At the PET-OMat-S (machine-learned potential) level, InGaAlN<sub>3</sub> in P6<sub>3</sub>mc, hexagonal shows a B<sub>0</sub> of 153 GPa.

At the MACE-MPA-0 (machine-learned potential) level, NbRu<sub>2</sub> in Fd-3m, cubic shows a B<sub>0</sub> of 216 GPa.

According to SevenNet-0 (machine-learned potential), Sr<sub>2</sub>BiSbO<sub>6</sub> in R-3, rhombohedral has a B<sub>0</sub> of 117 GPa.

At the r²SCAN level, NiP<sub>2</sub> (nickel diphosphide) in Pnnm, orthorhombic shows a B<sub>0</sub> of 153 GPa.

At the HSE06 level, CaLiBi in I4/mmm shows a B<sub>0</sub> of 33 GPa.

At the PBEsol level, CdInSbS in R3m, rhombohedral shows a B<sub>0</sub> of 48 GPa.

According to PBEsol, Hf<sub>2</sub>Mo in P4/mmm, tetragonal has a B<sub>0</sub> of 139 GPa.

At the r²SCAN level, PbAgO<sub>2</sub> in P4/mmm, tetragonal shows a B<sub>0</sub> of 110 GPa.

At the PET-OMat-S (machine-learned potential) level, InGa<sub>4</sub>N<sub>2</sub>As<sub>3</sub> in R3m, rhombohedral shows a B<sub>0</sub> of 75 GPa.

According to WC, HfAuIn in F-43m has a B<sub>0</sub> of 128 GPa.

According to SevenNet-l3i5+D3(BJ) (machine-learned potential), LiAg<sub>3</sub>HfSe<sub>4</sub> in P-43m, cubic has a B<sub>0</sub> of 32 GPa.

According to SevenNet-0 (machine-learned potential), CoSnSi in P2<sub>1</sub>/m, monoclinic has a B<sub>0</sub> of 109 GPa.

At the PBEsol level, CoNi<sub>5</sub> in P4/mmm, tetragonal shows a B<sub>0</sub> of 234 GPa.

At the PET-OMat-S (machine-learned potential) level, TlAgNa2Cl6 in R3 shows a B<sub>0</sub> of 26 GPa.

According to PBEsol, HfFeIrIn in F-43m, cubic has a B<sub>0</sub> of 204 GPa.

At the HSE06 level, InGa<sub>2</sub>N<sub>2</sub>As in P3m1, trigonal shows a B<sub>0</sub> of 115 GPa.

According to PET-MAD-S 1.6 (machine-learned potential), ordered InP<sub>0.25</sub>As<sub>0.25</sub>Sb<sub>0.5</sub> in I-4, tetragonal has a B<sub>0</sub> of 51 GPa.

At the MACE-MPA-0 (machine-learned potential) level, LiAgGa2Te4 in I-4 shows a B<sub>0</sub> of 30 GPa.

According to PBEsol, CuAgRb2Te2 in P-6m2 has a B<sub>0</sub> of 29 GPa.

At the PET-OMat-S (machine-learned potential) level, AgMgInSe<sub>3</sub> in Cm, monoclinic shows a B<sub>0</sub> of 43 GPa.

At the PBEsol level, TiMo<sub>5</sub>IrAg in Pmm2, orthorhombic shows a B<sub>0</sub> of 249 GPa.

According to LC-ωPBE, Ga2TeSSe in Cc has a B<sub>0</sub> of 30 GPa.

According to vdW-DF2, Ba<sub>2</sub>Au in P-3m1, trigonal has a B<sub>0</sub> of 13 GPa.

According to HSE06, NiCu<sub>2</sub>Ag<sub>2</sub> in Cm, monoclinic has a B<sub>0</sub> of 119 GPa.